When monoclinic HfZr2S3Se3 in Cm, monoclinic is calculated with HSE06+D3, the energy of mixing from HfSSe and ZrSSe in the Cm structure is -0.022 meV/atom.